Computed values

With r2SCAN+rVV10, we obtain for a neutral Ni-site vacancy in BaIrNiAs$_{2}$ [I$\bar{4}$m2, no. 119] (25-atom simulation cell) a density of states within about 0.4 eV of the Fermi level of 0.742 states/eV per atom. Calculations on Sc$_{4}$RhPd$_{2}$In [R$\bar{3}$m, no. 166] with EV93 yield a density of states within about 0.4 eV of the Fermi level of 0.670 states/eV per atom. With r2SCAN+SOC, we obtain for Ta$_{2}$WSe$_{4}$Te$_{2}$ [P3m1, no. 156] (remark: doubtful: the cell's symmetry or starting geometry may have kept it from a lower structure) a density of states within about 0.4 eV of the Fermi level of 0.492 states/eV per atom. Calculations on CoNiCu2 [C2/m] with r2SCAN yield a density of states within about 0.4 eV of the Fermi level of 0.814 states/eV per atom, a spin polarisation near the Fermi level of -60.72 %, a largest spin moment on one atom of 1.950 μB and an energy of mixing from NiCu and CoCu in the Pmma structure of 15.34 meV/atom. With HSE06, we obtain for Pb substituting for Mg in Ca2MgPt4Al3 [P-4m2] (1 in 4) a density of states within about 0.4 eV of the Fermi level of 0.364 states/eV per atom. Calculations on a neutral Se-site vacancy (next to 6 Sn) in InSn$_{3}$Se$_{4}$ [P4/mmm, no. 123] (32-atom simulation cell) with r2SCAN+SOC yield a density of states within about 0.4 eV of the Fermi level of 0.234 states/eV per atom. Calculations on Mg$_{2}$RhAl$_{4}$Ge$_{2}$ [C2/m, no. 12] with mBEEF yield a density of states within about 0.4 eV of the Fermi level of 0.234 states/eV per atom. With HSE06, we obtain for a neutral Co-site vacancy in ZrCoZn$_{4}$ [Pmma, no. 51] (24-atom simulation cell) a density of states within about 0.4 eV of the Fermi level of 0.369 states/eV per atom. With r2SCAN, we obtain for substitutional Ag on the Pt site in PtPd$_{3}$Al$_{3}$Si [R3, no. 146] (1 in every 4 substituted) a density of states within about 0.4 eV of the Fermi level of 0.261 states/eV per atom. With PBEsol, we obtain for a neutral Ga-site vacancy (site 2 of 2) in ZnGa$_{3}$Al$_{12}$ [P4/mmm, no. 123] (32-atom simulation cell) a density of states within about 0.4 eV of the Fermi level of 0.410 states/eV per atom. With LDA, we obtain for Cr$_{7}$Se$_{8}$ [C2/m, no. 12] a density of states within about 0.4 eV of the Fermi level of 0.609 states/eV per atom, a spin polarisation near the Fermi level of 6.69 % and a largest spin moment on one atom of 3.248 μB. With v2-sregTM, we obtain for substitutional Lu on the Nb site in CuAu-type NbIr (with 6.25% lutetium) a density of states within about 0.4 eV of the Fermi level of 0.827 states/eV per atom. With HSE06, we obtain for a neutral Zr-site vacancy (8-fold site) in Zr$_{5}$Sn$_{3}$S [P6$_{3}$/mcm, no. 193] (36-atom simulation cell) a density of states within about 0.4 eV of the Fermi level of 0.449 states/eV per atom. With LDA+SOC, we obtain for Co$_{4}$Pt$_{5}$Ni [P4/mmm, no. 123] a density of states within about 0.4 eV of the Fermi level of 1.370 states/eV per atom, a largest spin moment on one atom of 1.767 μB and a largest orbital moment on one atom, in size of 0.090 μB. With PBEsol, we obtain for a neutral Pt-site vacancy (site 3 of 4) in HfPt$_{9}$Sn$_{2}$ [P4/mmm, no. 123] (24-atom simulation cell) (remark: doubtful: the average over energy may be far from the value at the Fermi level itself, and can even change the other way) a density of states within about 0.4 eV of the Fermi level of 0.350 states/eV per atom. Calculations on VWCr$_{2}$ [Fm$\bar{3}$m, no. 225] with PBEsol yield a density of states within about 0.4 eV of the Fermi level of 0.592 states/eV per atom. Calculations on substitutional Nb on the Ti site in L12 TiPt$_{3}$ (1 in every 8 substituted) with r2SCAN yield a density of states within about 0.4 eV of the Fermi level of 0.827 states/eV per atom. Calculations on Ti substituting for Zr (14-fold site) in Zr3MoRh2 [P4/mmm] (1 in 12) with PBEsol yield a density of states within about 0.4 eV of the Fermi level of 0.692 states/eV per atom. Calculations on SrAu$_{4}$CuGa$_{2}$ [R$\bar{3}$m, no. 166] with r2SCAN yield a density of states within about 0.4 eV of the Fermi level of 0.330 states/eV per atom. With PBEsol, we obtain for Mg substituting for Ti in TiIrCoSi [F-43m] (12.5% Mg) (remark: not the ground state) a density of states within about 0.4 eV of the Fermi level of 0.492 states/eV per atom, a spin polarisation near the Fermi level of 8.75 %, a net spin moment of the cell of 13.98 μB and a largest spin moment on one atom of 1.315 μB. Calculations on V$_{3}$Co$_{4}$Ga [Fmmm, no. 69] with PBEsol (remark: doubtful: it relaxed to a cell whose proportions differ from the given one's by over 8%) yield a density of states within about 0.4 eV of the Fermi level of 0.972 states/eV per atom, a spin polarisation near the Fermi level of 44.45 % and a largest spin moment on one atom of 1.037 μB. Calculations on Mg$_{4}$Pd$_{2}$Sn$_{5}$ [P2/m, no. 10] with MS1 yield a density of states within about 0.4 eV of the Fermi level of 0.381 states/eV per atom. With HISS, we obtain for ordered InP$_{0.5}$Sb$_{0.5}$ [P$\bar{3}$m1, no. 164] a density of states within about 0.4 eV of the Fermi level of 0.314 states/eV per atom. Calculations on Ta$_{4}$Nb$_{3}$ [R$\bar{3}$m, no. 166] with PBEsol yield a density of states within about 0.4 eV of the Fermi level of 1.345 states/eV per atom. With LDA, we obtain for substitutional Ga on the Ir site in IrAl$_{3}$ [P6$_{3}$/mmc, no. 194] (with 25% gallium) a density of states within about 0.4 eV of the Fermi level of 0.325 states/eV per atom. Calculations on substitutional P on the Se site (site 2 of 2) in Y$_{5}$SbSe$_{4}$ [C2/m, no. 12] (1 in every 20 substituted) with r2SCAN+SOC yield a density of states within about 0.4 eV of the Fermi level of 0.452 states/eV per atom. Calculations on AgAl [Pm$\bar{3}$m, no. 221] with HSE06 (remark: doubtful) yield a density of states within about 0.4 eV of the Fermi level of 0.405 states/eV per atom. With r2SCAN-L, we obtain for Ba2PdAu6Si [R-3m] a density of states within about 0.4 eV of the Fermi level of 0.380 states/eV per atom. With HSEsol, we obtain for a neutral Hf-site vacancy in HfZr$_{2}$N$_{3}$ [P$\bar{6}$m2, no. 187] (48-atom simulation cell) a density of states within about 0.4 eV of the Fermi level of 0.210 states/eV per atom. Calculations on a neutral As-site vacancy (next to 1 As, 1 Au and 2 Pt) in Pt$_{3}$AuAs$_{8}$ [R$\bar{3}$, no. 148] (24-atom simulation cell) with MN15-L yield a density of states within about 0.4 eV of the Fermi level of 0.255 states/eV per atom. Calculations on a neutral native Ni interstitial in Ni$_{3}$Cu$_{3}$S$_{8}$ [R$\bar{3}$m, no. 166] (28-atom simulation cell) with LDA yield a density of states within about 0.4 eV of the Fermi level of 0.688 states/eV per atom. With OFR2, we obtain for substitutional Cs on the Ba site in BaSi$_{2}$ [P6/mmm, no. 191] (1 in every 12 substituted) a density of states within about 0.4 eV of the Fermi level of 0.526 states/eV per atom.